First-principles data

cubic Y2O3 (Ia-3), Ge on Y's site next to interstitial H, charge +1, spin 1/2, on the Y site with 6 O at a mean 2.28 Å, about C1 symmetry by r2SCAN on HSE06 geometries (remark: this charge is never the stable one) → integrated spin density summed over all Ge sites 0.33 electrons, integrated spin density summed over all H sites 0.15 electrons, integrated spin density summed over all O sites 0.49 electrons, integrated spin density summed over all Y sites 0.02 electrons
a 4-atom Ti cluster on bare cubic TaN(100), distorted, lowest form found, unreacted with the surface by r2SCAN+rVV10 (remark: this method missed its lab check; the intact adatom is only metastable; rests on an intact structure that is metastable against reacting with the surface; the slab's magnetism may be an artefact; a soft, vacancy-free slab, unlike the real crystal) → −E_form per atom of the adsorbed cluster, relative to isolated adatoms (positive = stable) 0.87 eV, adatom detachment energy (one atom, final state an isolated adatom) 1.80 eV
gas-phase protolysis of the Rh–Cp bond in Rh(CH2CHCHCH2)Cp by CH3SH, giving Rh(CH2CHCHCH2)(CH3S) + CpH by ωB97X-D3(BJ) → R_Rh–C (reacting bond in reactant 1) 2.20 Å, Mayer bond order of the first reactant's reacting rhodium–carbon bond 1.89, Hirshfeld charge of Rh in the first reactant 0.34 e, internuclear distance of the reacting H–S bond in the second reactant 1.34 Å, H–S Mayer bond order in the second reactant (reacting bond) 0.98
a shorted capacitor of tetragonal (P42/nmc) HfO2 (100) between N-ended TiN(111) electrodes, 8 cation planes thick, clamped to the polar phase's lattice, pseudocubic indices, fourfold axis in the plane along the polar phase's long axis, rock-salt TiN strained to fit the film, abrupt single-domain model by RPBE on r2SCAN+rVV10 geometries (remark: the same calculation in HSE06 missed its lab check; an electrode reconstructed) → interfacial EC − EF (top and bottom average) 1.81 eV, hole Schottky barrier φp (top and bottom interface average) 2.90 eV